{"formula": "InGa3Al2N6", "sg": "C2", "case": "(100) surface, 4.8 Å film", "xc": "PBEsol", "surface energy γ [J/m^2]": 2.1}
{"formula": "CdAl4Sb4S(11-20) slab", "sg": "R3m, #160", "case": "thickness t = 4.3 Å", "xc": "WC", "remark": "doubtful: it includes the strain energy of another functional's geometry", "surface energy γ [J/m^2]": 0.5}
{"formula": "Ba2IrPdIn4", "sg": "Amm2", "case": "(010) surface, 6.8 Å film", "xc": "r2SCAN", "surface energy γ [J/m^2]": 0.8}
{"formula": "IrCu8(110) slab", "sg": "I4/mmm, #139", "case": "thickness t = 10.8 Å", "xc": "vdW-DF2", "surface energy γ [J/m^2]": 1.3}
{"formula": "ZrCrGe(10-10) slab", "sg": "P-62m, #189", "case": "thickness t = 11.7 Å", "xc": "PET-OMat-S (machine-learned potential)", "surface energy γ [J/m^2]": 2.0}
{"formula": "ScHfIr2", "sg": "P4/mmm", "case": "(110) surface, 4.4 Å film", "xc": "optB88-vdW", "remark": "doubtful: it includes the strain energy of another functional's geometry", "surface energy γ [J/m^2]": 1.9}
{"formula": "TiNbVIr(110) slab", "sg": "F-43m, #216", "case": "thickness t = 10.9 Å", "xc": "r²SCAN+SOC", "surface energy γ [J/m^2]": 2.6}
{"formula": "BaI4(100) slab", "sg": "P-1, #2", "case": "thickness t = 5.7 Å", "xc": "PBEsol", "surface energy γ [J/m^2]": 0.1}
{"formula": "CuInGa3(010) slab", "sg": "P21/m, #11", "case": "thickness t = 3.9 Å", "xc": "r2SCAN", "surface energy γ [J/m^2]": 0.7}
{"formula": "TiRu5Al4(110) slab", "sg": "P4/mmm, #123", "case": "thickness t = 4.2 Å", "xc": "HSE06", "remark": "doubtful: it includes the strain energy of another functional's geometry", "surface energy γ [J/m^2]": 2.7}
{"formula": "Sr2Ca(110) slab", "sg": "I4/mmm, #139", "case": "thickness t = 11.6 Å", "xc": "AM05", "remark": "doubtful: it includes the strain energy of another functional's geometry", "surface energy γ [J/m^2]": 0.6}
{"formula": "MgCd3SeTe3(11-20) slab", "sg": "P3m1, #156", "case": "thickness t = 6.8 Å", "xc": "SevenNet-0 (machine-learned potential)", "surface energy γ [J/m^2]": 0.2}
{"formula": "CaMg2Cu4(100) slab", "sg": "I4/mmm, #139", "case": "thickness t = 13.1 Å", "xc": "PBEsol", "surface energy γ [J/m^2]": 1.3}
{"formula": "Y4AuCu2Zn(10-10) slab", "sg": "R-3m, #166", "case": "thickness t = 7.1 Å", "xc": "PBEsol", "surface energy γ [J/m^2]": 1.3}
{"formula": "Ag2SeO4(001) slab", "sg": "Fddd, #70", "case": "thickness t = 15.7 Å", "xc": "r²SCAN+D3(BJ)", "surface energy γ [J/m^2]": 0.5}
{"formula": "ZrAg5", "sg": "C2/m", "case": "(110) surface, 11.0 Å film", "xc": "EAM (force field)", "surface energy γ [J/m^2]": 1.3}
{"formula": "CoTi2S4(001) slab", "sg": "C2/m, #12", "case": "thickness t = 15.3 Å", "xc": "PBEsol", "surface energy γ [J/m^2]": 1.7}
{"formula": "NiAu", "sg": "P4/nmm", "case": "(001) surface, 13.9 Å film", "xc": "optPBE-vdW", "remark": "doubtful: it includes the strain energy of another functional's geometry", "surface energy γ [J/m^2]": 0.9}
{"formula": "HgBi2(10-10) slab", "sg": "P-3m1, #164", "case": "thickness t = 7.8 Å", "xc": "r2SCAN", "surface energy γ [J/m^2]": 0.4}
{"formula": "V2PtNi8(100) slab", "sg": "C2/m, #12", "case": "thickness t = 12.4 Å", "xc": "WC", "remark": "doubtful: it includes the strain energy of another functional's geometry", "surface energy γ [J/m^2]": 3.5}
{"formula": "PtIn2", "sg": "I4/mcm", "case": "(101) surface, 6.4 Å film", "xc": "PET-OMat-S (machine-learned potential)", "surface energy γ [J/m^2]": 0.6}
{"formula": "Ir4Ni(100) slab", "sg": "I4/m, #87", "case": "thickness t = 6.0 Å", "xc": "vdW-DF-cx", "remark": "doubtful: it includes the strain energy of another functional's geometry", "surface energy γ [J/m^2]": 3.8}
{"formula": "Ta4Rh5In(101) slab", "sg": "P4/mmm, #123", "case": "thickness t = 8.5 Å", "xc": "r²SCAN+SOC", "remark": "doubtful: it includes the strain energy of another functional's geometry", "surface energy γ [J/m^2]": 2.6}
{"formula": "SrCu2As2(100) slab", "sg": "P4/nmm, #129", "case": "thickness t = 8.5 Å", "xc": "optPBE-vdW", "remark": "doubtful: it includes the strain energy of another functional's geometry", "surface energy γ [J/m^2]": 0.8}